- C-type Y2O3, Ge_Y-Hf_Y complex, charge -1, spin 1/2, on the Y site with 6 O at a mean 2.28 Å and the Y site with 6 O at a mean 2.28 Å, about C1 symmetry, nucleus: O with 1 Hf at 2.05 Å and 2 Y at 2.26 to 2.27 Å, 3.18 Å from the atom with the most spin: r²SCAN on HSE06 geometries (remark: the sign means little, as η is near 1) quadrupolar coupling constant χ of oxygen-17 0.91 MHz
- α-Al2O3 [R-3c, rhombohedral], Ge_Al-Si_Al complex, charge +1, spin 1/2, about C1 symmetry, nucleus: O with 3 Al at 1.85 to 1.98 Å and 1 Ge at 1.95 Å, 1.95 Å from the atom with the most spin: r²SCAN on HSE06 geometries (remark: this charge is never the stable one) quadrupolar coupling constant χ of oxygen-17 2.72 MHz, site spin magnetisation (Voronoi-cell integration) 0.127 electrons